Relaxed structures from a DFT study of interstitial H near the interface of nitrided SiO2 on the polar faces of 4H-SiC

They can include metastable forms and reference structures, such as a clean host or a free molecule. Learned potentials proposed many of the starting structures, and made any amorphous part.

A periodic cell (C166H7N26O124Si244, charge -1), relaxed in HSE06:
567
Lattice="10.6704 11.089 0 -11.524 11.089 0 -0.4669 -0.38 26.8402" pbc="T T T"
C -3.532 11.786 0.558
C 7.563 11.789 0.562
C 3.292 7.29 0.709
C 0.208 7.941 0.698
C -9.495 13.148 0.725
C 1.607 13.148 0.732
C 2.863 18.38 0.711
C -0.221 19.032 0.698
C -0.967 2.938 0.821
C -4.76 6.517 0.771
C -1.391 14.025 0.817
C -5.186 17.606 0.764
C 1.216 5.057 0.887
N -2.721 8.784 0.913
N 8.376 8.79 0.904
N -5.69 9.564 0.896
N 5.408 9.564 0.895
N -0.546 10.963 0.914
N 10.545 10.97 0.919
N -6.517 12.463 0.943
C 0.789 16.147 0.887
N -1.848 5.823 1.032
N -8.646 10.248 0.965
N 2.454 10.246 0.965
N 4.582 12.465 0.951
N -4.427 14.695 0.987
N 6.669 14.697 0.996
N -7.329 15.372 0.991
N 3.769 15.372 0.999
N -2.274 16.912 1.024
Si -6.07 7.855 1.313
Si 5.029 7.851 1.313
Si -1.048 9.284 1.318
Si -3.992 10.006 1.283
Si 7.105 10.005 1.279
Si -1.788 12.217 1.325
Si 9.305 12.221 1.331
Si -1.478 20.376 1.317
Si 0.767 3.33 1.446
Si 2.95 5.514 1.449
Si -3.05 7.076 1.427
Si 1.995 8.547 1.353
Si -6.956 10.759 1.391
Si 4.142 10.755 1.391
Si -9.946 11.412 1.38
Si 1.154 11.409 1.381
Si -4.841 12.99 1.372
Si 6.256 12.991 1.374
Si -7.765 13.676 1.38
Si 3.335 13.677 1.389
Si 0.339 14.42 1.449
Si 2.519 16.605 1.449
Si -3.475 18.167 1.418
Si 1.566 19.638 1.354
Si -2.321 4.136 1.457
Si -0.159 6.247 1.49
Si -2.748 15.223 1.454
Si -5.679 15.865 1.456
Si 5.416 15.866 1.46
Si -0.589 17.336 1.491
C -6.104 7.774 3.22
C 4.994 7.77 3.219
C 1.994 8.494 3.245
C -0.969 9.236 3.225
C -3.968 10.03 3.204
C 7.13 10.03 3.202
C -1.835 12.216 3.216
C 9.257 12.222 3.23
C 1.565 19.585 3.246
C -1.398 20.327 3.224
C 0.745 3.332 3.308
C -2.266 4.087 3.319
C 2.886 5.563 3.312
C -0.119 6.286 3.337
C -3.119 7.057 3.297
C -6.954 10.734 3.271
C 4.143 10.731 3.271
C -9.947 11.467 3.265
C 1.154 11.465 3.265
C -4.812 12.944 3.252
C 6.284 12.945 3.26
C -7.818 13.677 3.261
C 3.286 13.679 3.279
C 0.319 14.421 3.311
C -2.692 15.175 3.311
C -5.666 15.916 3.312
C 5.429 15.918 3.321
C 2.455 16.653 3.312
C -0.548 17.375 3.337
C -3.544 18.151 3.282
Si 0.3 1.604 3.899
Si 2.455 3.827 3.926
Si -0.549 4.559 3.938
Si -3.541 5.33 3.938
Si 4.59 6.056 3.935
Si 1.595 6.784 3.925
Si -1.407 7.537 3.92
Si -4.399 8.301 3.879
Si 6.7 8.297 3.875
Si -7.388 9.008 3.882
Si 3.712 9.001 3.882
Si 0.724 9.736 3.888
Si -2.258 10.486 3.859
Si 8.838 10.485 3.86
Si -5.245 11.236 3.908
Si 5.851 11.228 3.895
Si -8.237 11.959 3.906
Si 2.861 11.957 3.908
Si -0.127 12.691 3.899
Si -3.111 13.435 3.897
Si 7.98 13.441 3.905
Si -6.106 14.175 3.903
Si 4.999 14.179 3.914
Si 2.024 14.918 3.93
Si -3.965 16.424 3.93
Si 4.155 17.153 3.922
Si 1.161 17.875 3.925
Si -1.837 18.627 3.919
Si 0.295 20.827 3.887
Si -0.984 15.647 3.95
C 0.298 1.606 5.788
C 2.44 3.834 5.806
C -0.551 4.568 5.813
C -3.541 5.325 5.814
C 4.595 6.049 5.812
C 1.59 6.788 5.81
C -1.408 7.534 5.803
C -4.402 8.285 5.782
C 6.694 8.29 5.779
C -7.387 9.006 5.785
C 3.713 9.001 5.785
C 0.729 9.733 5.782
C -2.257 10.472 5.762
C 8.836 10.48 5.763
C -5.243 11.245 5.799
C 5.849 11.229 5.792
C -8.24 11.958 5.796
C 2.866 11.961 5.798
C -0.12 12.692 5.787
C -3.081 13.411 5.762
C 7.984 13.44 5.794
C -6.136 14.168 5.763
C 5.005 14.183 5.799
C 2.019 14.923 5.809
C -0.992 15.652 5.82
C -3.956 16.454 5.784
C 4.152 17.153 5.805
C 1.158 17.879 5.81
C -1.833 18.632 5.802
C 0.299 20.825 5.782
Si 0.735 3.335 6.414
Si -2.265 4.084 6.412
Si 2.891 5.56 6.42
Si -0.125 6.303 6.415
Si -3.12 7.053 6.424
Si -6.103 7.787 6.423
Si 4.998 7.769 6.423
Si 2.01 8.51 6.428
Si -0.98 9.256 6.416
Si -3.974 10.012 6.411
Si 7.128 9.999 6.412
Si -6.945 10.738 6.417
Si 4.142 10.726 6.418
Si -9.942 11.456 6.403
Si 1.157 11.458 6.403
Si -1.83 12.193 6.393
Si 9.263 12.197 6.399
Si 6.279 12.949 6.422
Si -7.803 13.686 6.411
Si 3.299 13.689 6.417
Si 0.297 14.427 6.413
Si -2.757 15.153 6.441
Si 5.424 15.914 6.428
Si 2.446 16.652 6.421
Si -0.563 17.382 6.415
Si -3.544 18.144 6.419
Si 1.581 19.601 6.428
Si -1.405 20.346 6.416
Si -4.801 13.021 6.451
Si -5.618 15.858 6.456
H -4.401 14.671 7.06
C -1.408 1.104 8.277
C 0.735 3.336 8.295
C -2.271 4.088 8.283
C -5.249 4.822 8.315
C 2.871 5.563 8.299
C -0.136 6.309 8.291
C -3.116 7.042 8.316
C -6.105 7.777 8.315
C 4.991 7.786 8.315
C -9.091 8.512 8.325
C 2.006 8.511 8.325
C -0.977 9.259 8.309
C -3.967 9.986 8.306
C 7.127 9.997 8.305
C -6.963 10.722 8.315
C 4.14 10.729 8.315
C -9.941 11.453 8.283
C 1.159 11.452 8.283
C -1.834 12.192 8.276
C -4.829 12.905 8.344
C 6.28 12.952 8.311
C -7.79 13.692 8.294
C 3.31 13.693 8.294
C 0.319 14.422 8.296
C -2.649 15.194 8.316
C -5.709 15.942 8.348
C 2.452 16.652 8.299
C -0.554 17.405 8.292
C -3.543 18.135 8.317
C -1.405 20.351 8.31
Si -1.004 2.837 8.865
Si -3.966 3.593 8.936
Si 1.163 5.097 8.888
Si -1.829 5.804 8.932
Si -4.825 6.548 8.944
Si -2.684 8.77 8.938
Si -5.676 9.497 8.945
Si 5.42 9.496 8.945
Si -11.64 10.983 8.934
Si -0.544 10.985 8.933
Si -3.539 11.709 8.941
Si 7.56 11.718 8.934
Si -6.528 12.447 8.946
Si 4.571 12.456 8.939
Si -9.485 13.167 8.886
Si 1.611 13.167 8.885
Si -1.423 13.929 8.872
Si -4.392 14.681 8.855
Si 3.717 15.417 8.948
Si 0.736 16.185 8.888
Si -2.247 16.897 8.94
Si -3.112 19.859 8.939
Si 6.267 6.552 8.952
Si -7.809 7.28 8.956
Si 3.29 7.278 8.956
Si 0.293 8.022 8.951
Si -8.667 10.234 8.953
Si 2.43 10.235 8.954
Si -7.384 15.421 8.956
Si -0.133 19.112 8.95
C -1.013 2.836 10.713
C 1.165 5.109 10.75
C -9.479 13.155 10.747
C 1.621 13.155 10.746
C -1.435 13.919 10.72
C -3.959 3.598 10.829
C -1.825 5.801 10.833
C -4.822 6.545 10.839
C -2.682 8.779 10.832
C -5.683 9.485 10.847
C 5.414 9.486 10.847
C -11.633 10.993 10.839
C -0.533 10.991 10.839
C -3.531 11.719 10.838
C 7.562 11.724 10.83
C -6.537 12.454 10.841
C 4.566 12.456 10.833
C -4.386 14.687 10.808
C 0.739 16.198 10.75
C -2.251 16.896 10.84
C -5.247 17.64 10.847
C -3.109 19.871 10.834
C -7.818 7.271 10.863
C 3.281 7.27 10.864
C 0.28 8.017 10.86
C -8.675 10.228 10.866
C 2.424 10.228 10.866
C -7.382 15.416 10.864
C 3.72 15.418 10.857
C -0.147 19.108 10.86
Si 0.733 3.335 11.138
Si 0.305 14.423 11.139
Si -1.388 1.145 11.432
Si -2.231 4.064 11.433
Si -3.107 7.049 11.431
Si 7.119 10.001 11.45
Si -1.814 12.232 11.435
Si -4.822 12.973 11.425
Si 6.273 12.963 11.436
Si -2.669 15.15 11.42
Si -3.533 18.139 11.435
Si -5.233 4.823 11.475
Si 2.845 5.54 11.489
Si -0.12 6.276 11.485
Si -6.112 7.754 11.49
Si 4.987 7.751 11.492
Si -9.114 8.496 11.483
Si 1.986 8.494 11.483
Si -0.979 9.282 11.471
Si -3.977 10.002 11.452
Si -6.958 10.728 11.46
Si 4.14 10.726 11.458
Si -9.934 11.485 11.499
Si 1.163 11.484 11.498
Si -7.82 13.69 11.462
Si 3.277 13.69 11.458
Si -5.651 15.905 11.464
Si 2.416 16.631 11.487
Si -0.549 17.366 11.486
Si -1.406 20.371 11.472
C 0.734 3.33 12.862
C 0.31 14.418 12.864
C -1.371 1.173 13.331
C -3.099 7.06 13.296
C -3.989 10.01 13.338
C 7.108 10.012 13.337
C 4.135 10.713 13.349
C -1.795 12.261 13.335
C -4.841 12.975 13.302
C 6.256 12.976 13.306
C -2.621 15.14 13.348
C -3.525 18.151 13.301
C -2.194 4.051 13.351
C -5.191 4.833 13.391
C 2.822 5.503 13.428
C -0.13 6.253 13.44
C -6.13 7.722 13.412
C 4.967 7.723 13.415
C -9.131 8.485 13.37
C 1.966 8.485 13.37
C -0.987 9.314 13.382
C -6.962 10.712 13.351
C -7.838 13.703 13.371
C 3.261 13.703 13.368
C -5.618 15.922 13.389
C 2.397 16.592 13.427
C -0.555 17.342 13.441
C -1.413 20.404 13.383
C -9.934 11.507 13.489
C 1.165 11.508 13.488
Si 0.358 1.842 13.885
Si -2.691 2.359 13.917
Si 2.21 3.737 13.879
Si -0.374 4.383 13.888
Si -3.432 5.334 13.916
Si -1.42 7.585 13.949
Si -7.415 8.984 13.924
Si 3.682 8.983 13.924
Si -2.296 10.557 13.94
Si 8.801 10.556 13.938
Si -5.27 11.255 13.936
Si 5.827 11.252 13.938
Si -0.069 12.931 13.886
Si -3.119 13.45 13.915
Si 1.783 14.826 13.88
Si -0.803 15.471 13.886
Si -3.858 16.42 13.914
Si -6.546 5.963 14.05
Si 4.553 5.96 14.049
Si -4.399 8.266 13.963
Si 6.699 8.266 13.964
Si -8.19 11.98 14.001
Si 2.907 11.98 13.999
Si -6.101 14.219 13.981
Si 4.994 14.219 13.983
Si -1.847 18.673 13.951
Si 1.565 6.734 14.078
Si -10.38 9.745 14.061
Si 0.716 9.746 14.06
Si 1.138 17.822 14.079
C 0.731 3.301 15.175
C 0.307 14.391 15.176
H -4.384 8.257 15.444
H 6.713 8.267 15.445
O -3.135 5.457 15.53
O -7.613 8.939 15.547
O 3.481 8.945 15.547
O -3.56 16.545 15.529
O -2.71 2.194 15.557
O -2.551 10.741 15.575
O 8.547 10.743 15.573
O -7.885 12.061 15.625
O 3.213 12.063 15.623
O -3.137 13.283 15.556
O 4.549 5.675 15.692
N -1.59 7.781 15.664
N -5.226 11.505 15.681
N 5.871 11.506 15.682
N -6.151 14.196 15.747
N 4.947 14.197 15.747
O 4.124 16.765 15.692
N -2.014 18.869 15.666
N 0.732 9.432 15.808
N 0.309 20.52 15.808
N 1.629 6.802 15.86
N 1.204 17.888 15.861
Si -3.605 11.849 16.179
Si 7.492 11.849 16.18
H 0.713 3.273 16.263
Si -8.97 8.442 16.28
Si 2.125 8.444 16.279
Si -6.468 12.559 16.282
Si 4.628 12.56 16.282
H 0.29 14.363 16.264
Si -2.105 6.325 16.422
Si -2.531 17.412 16.422
O -0.736 5.451 16.698
Si -0.619 8.78 16.689
Si -6.509 15.585 16.726
Si 4.588 15.586 16.727
O -1.161 16.539 16.7
Si -1.042 19.867 16.69
Si 0.609 6.266 17.174
Si 0.184 17.353 17.175
O -4.971 5.178 17.706
O -2.87 6.771 17.744
O 0.027 7.69 17.718
O -5.398 16.266 17.705
O -3.296 17.859 17.744
O -0.396 18.779 17.72
O -8.52 8.448 17.81
O 2.575 8.448 17.81
O -1.316 9.7 17.823
O -3.612 11.961 17.76
O 7.485 11.961 17.76
O -7.594 15.023 17.838
O 3.504 15.023 17.838
O -1.74 20.789 17.823
O -6.621 12.608 17.899
O 4.476 12.609 17.899
Si -4.214 6.347 18.517
Si -4.64 17.435 18.516
O 1.153 5.666 18.605
O 0.729 16.754 18.606
O -5.129 7.673 18.695
O 5.97 7.672 18.695
Si -7.524 13.676 18.748
Si 3.574 13.676 18.749
O 0.284 0.662 18.825
O -0.141 11.75 18.823
O -9.008 13.08 18.957
O 2.09 13.081 18.958
Si -1.08 10.481 19.212
Si -1.506 21.569 19.212
Si -8.632 8.862 19.348
Si 2.465 8.862 19.348
O -5.063 10.336 19.309
O 6.032 10.336 19.308
Si -3.9 11.471 19.259
Si 7.196 11.469 19.259
O -9.024 10.429 19.388
O 2.075 10.43 19.389
Si -9.802 11.837 19.568
Si 1.296 11.837 19.568
Si -5.56 8.839 19.732
Si 5.537 8.838 19.732
O -2.52 10.846 19.77
O 8.575 10.84 19.769
O -3.652 5.807 19.925
O -4.077 16.895 19.924
Si 0.68 6.384 20.022
O -7.15 8.776 19.97
O 3.947 8.774 19.97
Si 0.255 17.471 20.023
O -0.955 6.211 20.122
O 1.429 7.844 20.08
O -4.113 12.813 20.129
O 6.987 12.811 20.13
O -1.38 17.298 20.122
O 1.003 18.932 20.081
O -6.907 13.872 20.22
O 4.192 13.873 20.221
O -0.376 9.834 20.561
O -0.803 20.922 20.561
Si -2.291 5.508 20.747
Si -2.717 16.597 20.747
O -2.173 3.88 20.848
O -2.6 14.969 20.85
O -4.886 8.463 21.142
O 6.212 8.465 21.143
O -10.112 11.975 21.165
O 0.986 11.975 21.165
Si -3.182 2.7 21.328
Si -3.611 13.789 21.329
O 1.187 5.677 21.394
O 0.762 16.765 21.396
Si -6.398 13.696 21.739
Si 4.701 13.698 21.741
Si -10.888 10.698 21.828
Si 0.208 10.698 21.828
O -4.981 14.469 21.883
O 6.119 14.47 21.882
O -2.531 6.106 22.219
O -3.477 10.41 22.156
O 7.62 10.412 22.159
O -6.08 12.163 22.17
O 5.02 12.165 22.172
O -2.956 17.198 22.218
O -2.46 1.832 22.492
Si -4.481 9.204 22.5
Si 6.617 9.205 22.502
O -2.889 12.92 22.491
O -0.57 0.067 22.773
O -9.834 9.936 22.794
O 1.261 9.937 22.797
O -0.998 11.157 22.772
O -7.533 14.204 22.753
O 3.568 14.208 22.755
Si 1.289 5.781 22.999
Si -2.556 11.419 23.002
Si 8.543 11.42 23.004
Si 0.865 16.87 23.001
O -5.759 9.817 23.264
O 5.338 9.818 23.265
O -3.752 8.146 23.429
O 7.347 8.146 23.43
O 1.842 4.368 23.518
Si -3.363 6.595 23.493
O 2.329 6.921 23.462
Si -6.23 11.328 23.549
Si 4.867 11.328 23.549
O 1.417 15.457 23.521
Si -3.789 17.684 23.492
O 1.908 18.008 23.463
O -4.695 5.699 23.69
O -5.122 16.788 23.684
O -0.096 6.104 23.754
O -0.519 17.196 23.755
O -7.79 11.305 23.879
O 3.307 11.306 23.876
Si 3.187 3.662 24.031
Si 2.762 14.752 24.034
Si -9.06 10.367 24.159
Si 2.038 10.368 24.16
O -2.909 11.099 24.565
O 8.189 11.104 24.567
O -6.515 7.319 24.676
O 4.58 7.317 24.667
O 4.196 4.684 24.771
Si -5.806 5.868 24.84
Si 5.29 5.867 24.833
O -2.452 6.536 24.805
Si -8.108 7.527 24.8
Si 2.988 7.527 24.798
O -5.376 11.958 24.791
O 5.719 11.957 24.794
O 3.77 15.775 24.776
O -2.878 17.623 24.804
O -8.54 9.059 24.923
O 2.56 9.059 24.922
Si -0.97 6.046 25.114
O -10.011 11.234 25.124
O 1.092 11.235 25.13
O -8.883 13.634 25.065
O 2.221 13.634 25.069
Si -1.396 17.134 25.115
O -0.051 2.169 25.228
O -0.47 13.259 25.23
O -2.818 2.36 25.367
O -3.238 13.444 25.363
O -1.124 4.469 25.489
Si -3.915 11.949 25.527
Si 7.18 11.952 25.529
O -1.547 15.556 25.484
Si 1.427 1.66 25.692
Si 1.006 12.751 25.697
Si -1.36 2.91 25.847
Si -1.783 13.998 25.846
O 2.551 6.722 26.142
O -0.295 7.136 26.143
O 2.123 17.811 26.144
O -0.723 18.226 26.144
O -4.998 5.882 26.228
O -5.426 16.974 26.221
H 0.789 4.684 26.638
H 0.361 15.772 26.638
